Computed values

orthorhombic Ca₄MgS₂Te₃ (Imm2, #44) was studied in HISS (remark: doubtful: the cell and its end members may not have kept one structure), where its ΔE_mix vs. Immm Ca₄MgS₅ and Immm Ca₄MgTe₅ equals 62.52 meV atom⁻¹.